Simulation summary

| compound | space group | functional | result |
|---|---|---|---|
| LuCuS2 | No. 14 | r²SCAN | shear modulus 46.3 GPa; Young's modulus 119 GPa |
| LiSr2NiH6 | No. 225 | r²SCAN | largest atomic moment 0.63 μB; magnetisation 0.00 T; size of the spin polarisation at Fermi level 0.0 %; lead of parallel spins over the best other order -6 meV per magnetic atom |